First-principles data

crystal, system, functional, energy of substitution [eV]
B2 nickel monoaluminide, "point defect Mn_Ni, 1 in 16", MACE-MPA-0 (machine-learned potential), 0.98